Calculated properties

With r²SCAN, we obtain for Br trapped at a vacancy of Ti in tetragonal titanium trialuminide [No. 139] (Br coordination: 3 Ti + 9 Al, one Al atom shifted from Al site to Ti site) a shortest bromine-titanium distance of 2.53 Å, a shortest bromine-aluminum distance of 2.96 Å and a Br offset from the closest perfect-lattice Al position (a vacancy) of 0.10 Å.